crystal, space group, case, method, result
Sc5Ir6Zn, Immm, -, r²SCAN, 3d-projected electron count per Sc site in the occupied bands 1.9; Sc 3d-band center vs. E_F (occupied states) -2.79 eV; 5d-projected electron count per Ir site in the occupied bands 8.1; Ir 5d-band center vs. E_F (occupied states) -2.76 eV; 3d-projected electron count per Zn site in the occupied bands 10; Zn 3d-band center vs. E_F (occupied states) -6.90 eV
monoclinic ordered MgIn0.5Ga1.5, No. 15, -, r²SCAN, ε_2^inter(0.5 eV) 211; ε_2^inter(0.75 eV) 146; ε_2^inter(1 eV) 100; ε_2^inter(1.25 eV) 65; ε_2^inter(1.5 eV) 41; ε_2^inter(2 eV) 21
ZrAl2B6, P6/mmm, -, r²SCAN, average partial charge on zirconium by Bader partitioning 1.61 e; average partial charge on aluminum by Bader partitioning 2.28 e; average partial charge on boron by Bader partitioning -1.03 e
tetragonal Co2MnZn, No. 123, -, r²SCAN, plasma frequency 3.30 eV; square root of the mean-square Fermi velocity 2.02 ×10⁵ m/s; resistivity–mean free path product (ρλ) 11.2 ×10⁻¹⁶ Ω m²; minimum plasma energy ħω_p 1.85 eV; largest intraband plasma frequency 3.83 eV; electrical resistivity times electron mean free path (ρ·λ) for transport along the best axis 8.13 ×10⁻¹⁶ Ω m²
CaPd8Zn4, I4/mmm, -, r²SCAN, σ_abs/V for a small spherical nanoparticle in water at λ = 400–700 nm 18 μm²/μm³; σ_abs/V for a small spherical nanoparticle in water at λ = 700–1350 nm 5.9 μm²/μm³
trigonal Ba2Sr, No. 164, -, r²SCAN, ⟨V_Bader⟩(Ba) 60.1 Å³; ⟨V_Bader⟩(Sr) 68.4 Å³
rhombohedral Na4Nd3S8Tm, No. 166, -, r2SCAN shifted to the HSE06 gap, ordinary refractive index at 589 nm 2.40; real part of the refractive index for E ∥ c at 589 nm 2.25
La2Ru5Si4, Fmmm, -, r²SCAN, average partial charge on lanthanum by Bader partitioning 1.59 e; average partial charge on ruthenium by Bader partitioning -1.10 e; average partial charge on silicon by Bader partitioning 0.58 e
hexagonal CoMg6Sn2, No. 189, -, r²SCAN, net spin moment 0.00 μB/atom
PdAu6Al, Amm2, -, r²SCAN, unscreened plasma energy of the conduction electrons 5.99 eV; unscreened plasma energy (minimum over polarisation directions) 5.61 eV; negative of the ratio of the real to the imaginary part of the permittivity at 633 nm 1.1; solar absorptivity of the opaque material 27 %; fraction of daylight transmitted by a 10-nm-thick film 38 %; width of the photon-energy range with hyperbolic dispersion 0.00 eV
orthorhombic B14CaCo, No. 74, -, r²SCAN, ⟨V_Bader⟩(Ca) 11.4 Å³; ⟨V_Bader⟩(Co) 8.8 Å³; ⟨V_Bader⟩(B) 7.6 Å³
tetragonal MgNbRu2, No. 123, -, r²SCAN, ⟨V_Bader⟩(Mg) 5.2 Å³; ⟨V_Bader⟩(Nb) 12.6 Å³; ⟨V_Bader⟩(Ru) 21.8 Å³
orthorhombic NiPu, No. 63, -, r²SCAN, closest Ni–Ni contact distance 2.45 Å; Pu–Ni nearest-neighbor distance 2.81 Å
cubic Cr2VW, No. 216, -, r²SCAN, m(V) 0.92 μ_B; m(W) -0.42 μ_B
monoclinic C3Ge3Sc4W2, No. 15, -, HSE06, calculated band gap 0.00 eV
monoclinic Ba2Br6Mg, No. 14, -, r2SCAN+rVV10, electron effective mass m* 0.36 m0
rhombohedral BaCu12Si6, No. 166, -, r²SCAN, average volume per atom 14.7 Å³/atom
triclinic Na2O7Tc3, No. 2, -, r²SCAN, net spin moment 0.00 μB/atom
orthorhombic ordered SrPdGa0.5Al0.5, No. 72, -, r²SCAN, ε_2^inter(0.5 eV) 57; ε_2^inter(0.75 eV) 46; ε_2^inter(1 eV) 17; ε_2^inter(1.25 eV) 12; ε_2^inter(1.5 eV) 13; ε_2^inter(2 eV) 14
trigonal O6Ta2Zn, No. 150, -, r²SCAN, spin-orbit-corrected cohesive energy E_coh 6.50 eV per atom
rhombohedral Fe8HfTa3, No. 160, -, r²SCAN, DOS at the Fermi level (SOC included) 0.84 per eV per atom; spin-orbit-corrected cohesive energy E_coh 5.57 eV per atom
orthorhombic Pd2RuTe2, No. 72, 99Ru Mössbauer parameters, r²SCAN, ruthenium isomer shift referenced to metallic ruthenium -0.55 mm/s; quadrupolar coupling constant at the Ru nucleus -0.29 mm/s; ruthenium electric field gradient (V_zz) -3.80 ×10²¹ V/m²; asymmetry parameter of the electric field gradient at Ru 0.71
tetragonal FeRuTiV, No. 99, -, r²SCAN, spectral reflectance R(λ) at 450 nm 57 %; spectral reflectance R(λ) at 550 nm 56 %; spectral reflectance R(λ) at 633 nm 56 %; spectral reflectance R(λ) at 650 nm 56 %
monoclinic AgMnS2, No. 12, -, r²SCAN, plasma frequency 1.88 eV; square root of the mean-square Fermi velocity 3.48 ×10⁵ m/s; resistivity–mean free path product (ρλ) 51.5 ×10⁻¹⁶ Ω m²; minimum plasma energy ħω_p 1.35 eV; largest intraband plasma frequency 2.13 eV; electrical resistivity times electron mean free path (ρ·λ) for transport along the best axis 38.5 ×10⁻¹⁶ Ω m²